Simulation summary

[transition-state theory on r2SCAN+rVV10] bare TiN(100) slab, reaction Ru(EtCp)2 → C14H17Ru* + H* (by C-H scission, on the surface's metal atoms; Ru(EtCp)2 = bis(ethylcyclopentadienyl)ruthenium) at a full inhibitor layer of trimethoxy(phenyl)silane (bound by SiPh(OMe)3 → SiC8H11O2* + CH3O*; 1.1 per nm²), less one molecule per cell,, at a gas pressure of 10 Pa, in a 1.78 nm² simulation cell (remark: not checked against measurements; from a constrained structure, not a true saddle; other bonds change too; with estimated vibrations): Arrhenius activation energy of the reaction from the adsorbed state (250 °C) = 0.91 eV, log10 of the prefactor of the reaction from the adsorbed state in s⁻¹ (250 °C) = 13.5, log10 of the rate constant of the reaction from the adsorbed state in s⁻¹ (250 °C) = 4.7, log10 of the reverse rate constant in s⁻¹ (250 °C) = 11.6, log10 of the reaction probability per collision (250 °C) = -2.5
[transition-state theory on rev-vdW-DF2//r2SCAN+rVV10] bare Ru(0001), reaction Ru(EtCp)2 → C14H17Ru* + H* (by C-H scission; Ru(EtCp)2 = bis(ethylcyclopentadienyl)ruthenium) at a full inhibitor layer of benzaldehyde (bound by benzaldehyde → C7H5O* + ½ H2; 2.5 per nm²), less one molecule per cell,, 1.57 nm² cell, gas at 10 Pa (remark: not checked against measurements; with estimated vibrations): Arrhenius activation energy of the reaction from the adsorbed state (250 °C) = 0.42 eV, log10 of the rate constant of the reaction from the adsorbed state in s⁻¹ (250 °C) = 8.8, log10 of the reverse rate constant in s⁻¹ (250 °C) = 8.7, log10 of the reaction probability per collision (250 °C) = -0.6
[transition-state theory on optB88-vdW//r2SCAN+rVV10] amorphous Si3N4 with 4.3 NH2 and 4.3 NH per nm², reaction N-H* + TiBr4 → N-TiBr3* + HBr, 1.16 nm² cell, gas at 10 Pa (remark: r2SCAN+rVV10 missed its lab check on sticking probabilities; includes a surface proton's move; its edge-sharing tetrahedra may be unusually reactive; one patch of a glass that a learned potential made; the saddle may be that of another motion; the slab has a lower form): Arrhenius activation energy of the reaction from the adsorbed state (250 °C) = 1.03 eV, log10 of the rate constant of the reaction from the adsorbed state in s⁻¹ (250 °C) = 3.1
[transition-state theory on optB88-vdW//r2SCAN+rVV10] a-Al2O3 with a surface OH coverage of 7.2 per nm², reaction [C6H6N]* + Mo(C6H6)2 → [C6H6N]Mo(C6H6)* + C6H6 at a full inhibitor layer of aniline (bound by aniline + OH* → C6H6N* + H2O; 4.5 per nm²), less one molecule per cell,, at a gas pressure of 10 Pa, in a 1.11 nm² simulation cell (remark: not checked against measurements; from a constrained structure, not a true saddle; one patch of a glass that a learned potential made; the slab has a lower form; the true top may be higher; with estimated vibrations): Arrhenius activation energy of the reaction from the adsorbed state (250 °C) = 2.35 eV, log10 of the rate constant of the reaction from the adsorbed state in s⁻¹ (250 °C) = -9.1
[transition-state theory on r2SCAN+rVV10] a-SiO2 with a surface OH coverage of 4.1 per nm², reaction O-H* + MoO2Cl2 → O-MoO2Cl* + HCl at a full inhibitor layer of pyridine (bound by pyridine → pyridine*; 2.1 per nm²), at a gas pressure of 10 Pa, in a 1.45 nm² simulation cell (remark: not checked against measurements; one patch of a glass that a learned potential made; the slab has a lower form; with estimated vibrations): Arrhenius activation energy of the reaction from the adsorbed state (400 °C) = 0.98 eV, log10 of the prefactor of the reaction from the adsorbed state in s⁻¹ (400 °C) = 13.2, log10 of the rate constant of the reaction from the adsorbed state in s⁻¹ (400 °C) = 5.9, log10 of the reverse rate constant in s⁻¹ (400 °C) = 12.6, log10 of the reaction probability per collision (400 °C) = -4.0
[transition-state theory on rev-vdW-DF2//r2SCAN+rVV10] a-Ta2O5 with a surface OH coverage of 4.7 per nm², reaction O-H* + Ru(tmm)(CO)3 → O-Ru(CO)3(tmm·H)* (Ru(tmm)(CO)3 = tricarbonyl(trimethylenemethane)ruthenium) at a full inhibitor layer of acetylacetone (enol) (bound by Hacac + OH* → C5H7O2* + H2O; 3.1 per nm²), less one molecule per cell,, at a gas pressure of 10 Pa, in a 1.27 nm² simulation cell (remark: not checked against measurements; one patch of a glass that a learned potential made; the slab has a lower form; with estimated vibrations): Arrhenius activation energy of the reaction from the adsorbed state (250 °C) = 1.18 eV, log10 of the rate constant of the reaction from the adsorbed state in s⁻¹ (250 °C) = 0.7, log10 of the reverse rate constant in s⁻¹ (250 °C) = 6.1, log10 of the forward rate per site in s⁻¹, ignoring the reverse reaction (250 °C) = -6.3
[transition-state theory on r2SCAN+rVV10] clean tungsten (110) surface, reaction HfCp(NMe2)3 → C11H22HfN3* + H* (by C-H scission; HfCp(NMe2)3 = (cyclopentadienyl)tris(dimethylamido)hafnium) at a full inhibitor layer of iodoethane (bound by EtI → C2H4* + I* + ½ H2; 2.7 per nm²), less one molecule per cell,, at a gas pressure of 10 Pa, in a 1.48 nm² simulation cell (remark: not checked against measurements; an unconfirmed saddle; the inhibitors move aside, over an unknown barrier; the reference layer relaxed to a lower form; with estimated vibrations): Arrhenius activation energy of the reaction from the adsorbed state (250 °C) = 0.64 eV, log10 of the prefactor of the reaction from the adsorbed state in s⁻¹ (250 °C) = 13.1, log10 of the rate constant of the reaction from the adsorbed state in s⁻¹ (250 °C) = 7.0, log10 of the reverse rate constant in s⁻¹ (250 °C) = 0.0, log10 of the reaction probability per collision (250 °C) = -3.4
[transition-state theory on rev-vdW-DF2//r2SCAN+rVV10] amorphous HfO2 with 6.7 OH per nm², reaction O-H* + BCl3 → O-BCl2* + HCl, 1.19 nm² cell, gas at 10 Pa (remark: this method missed its lab check on sticking probabilities; includes a surface proton's move; one patch of a glass that a learned potential made; the products lie above the transition state; the saddle covers only an earlier part of the step; with estimated vibrations): Arrhenius activation energy of the reaction from the adsorbed state (250 °C) = 0.34 eV, log10 of the rate constant of the reaction from the adsorbed state in s⁻¹ (250 °C) = 9.9
[transition-state theory on rev-vdW-DF2//r2SCAN+rVV10] H-terminated Ge(100)-(2×1), one H per surface dimer atom, reaction Ge-H* + SiH2Cl2 → Ge-Cl* + SiH3Cl, at a gas pressure of 10 Pa, in a 1.28 nm² simulation cell (remark: this method missed its lab check on sticking probabilities): Arrhenius activation energy of the reaction from the adsorbed state (250 °C) = 1.15 eV, log10 of the rate constant of the reaction from the adsorbed state in s⁻¹ (250 °C) = 1.2, log10 of the reverse rate constant in s⁻¹ (250 °C) = 1.9, log10 of the reaction probability per collision (250 °C) = -13.1
[transition-state theory on HSE06-D3(BJ)//r2SCAN+rVV10] wurtzite CoO(0001) with 5.7 bridging OH per nm² (a model of cobalt's native oxide), reaction O-H* + SiMe3(NMe2) → O-SiMe3* + HNMe2 (SiMe3(NMe2) = (dimethylamino)trimethylsilane), 1.40 nm² cell, gas at 10 Pa (remark: r2SCAN+rVV10 missed its lab check on sticking probabilities; a lower path may exist; the saddle may be that of another motion; with estimated vibrations): Arrhenius activation energy of the reaction from the adsorbed state (250 °C) = 1.18 eV, log10 of the rate constant of the reaction from the adsorbed state in s⁻¹ (250 °C) = -0.2, log10 of the reverse rate constant in s⁻¹ (250 °C) = -3.2, log10 of the reaction probability per collision (250 °C) = -11.2
[transition-state theory on HSE06-D3(BJ)//r2SCAN+rVV10] Cu2O(100) model of the Cu native oxide, with 5.6 bridging OH sites per nm², reaction O-H* + Ru(tmm)(CO)3 → O-Ru(CO)3(tmm·H)* (Ru(tmm)(CO)3 = tricarbonyl(trimethylenemethane)ruthenium) at a full inhibitor layer of acetylacetone (enol) (bound by Hacac + OH* → C5H7O2* + H2O; 2.8 per nm²), less one molecule per cell,, at a gas pressure of 10 Pa, in a 1.43 nm² simulation cell (remark: not checked against measurements; with estimated vibrations): Arrhenius activation energy of the reaction from the adsorbed state (250 °C) = 1.43 eV, log10 of the rate constant of the reaction from the adsorbed state in s⁻¹ (250 °C) = -0.9, log10 of the reverse rate constant in s⁻¹ (250 °C) = 8.1, log10 of the forward rate per site in s⁻¹, ignoring the reverse reaction (250 °C) = -8.5
[transition-state theory on r2SCAN+rVV10] bare Mo(110), reaction MoO2Cl2 → MoO2Cl* + Cl* at a full inhibitor layer of 3-hexyne (bound by hexyne → C6H9* + ½ H2; 3.3 per nm²), less one molecule per cell,, 1.54 nm² cell, gas at 10 Pa (remark: not checked against measurements; an unconfirmed saddle; with estimated vibrations): Arrhenius activation energy of the reaction from the adsorbed state (400 °C) = 0.50 eV, log10 of the prefactor of the reaction from the adsorbed state in s⁻¹ (400 °C) = 13.2, log10 of the rate constant of the reaction from the adsorbed state in s⁻¹ (400 °C) = 9.5, log10 of the forward rate per site in s⁻¹, ignoring the reverse reaction (400 °C) = 4.2
[transition-state theory on r2SCAN+rVV10] clean copper (111) surface, reaction HfCl4 → HfCl3* + Cl* at a full inhibitor layer of pyridine (bound by pyridine → C5H4N* + ½ H2; 4.7 per nm²), at a gas pressure of 10 Pa, in a 1.48 nm² simulation cell (remark: not checked against measurements; the inhibitors move aside, over an unknown barrier; with estimated vibrations): Arrhenius activation energy of the reaction from the adsorbed state (250 °C) = 0.86 eV, log10 of the prefactor of the reaction from the adsorbed state in s⁻¹ (250 °C) = 12.7, log10 of the rate constant of the reaction from the adsorbed state in s⁻¹ (250 °C) = 4.5, log10 of the reverse rate constant in s⁻¹ (250 °C) = 10.4, log10 of the forward rate per site in s⁻¹, ignoring the reverse reaction (250 °C) = -5.3
[transition-state theory on HSE06-D3(BJ)//r2SCAN+rVV10] model native oxide of Mo: a-MoO3, 4.1 OH nm⁻², reaction O-H* + HfCl4 → O-HfCl3* + HCl at a full inhibitor layer of (dimethylamino)trimethylsilane (bound by SiMe3(NMe2) + H* → SiC3H9* + C2H7N; 2.7 per nm²), less one molecule per cell,, at a gas pressure of 10 Pa, in a 1.46 nm² simulation cell (remark: not checked against measurements; a surface atom is drawn up, over an unknown barrier; an unconfirmed saddle; one patch of a glass that a learned potential made; with estimated vibrations): Arrhenius activation energy of the reaction from the adsorbed state (250 °C) = 0.68 eV, log10 of the rate constant of the reaction from the adsorbed state in s⁻¹ (250 °C) = 6.6, log10 of the reaction probability per collision (250 °C) = -0.9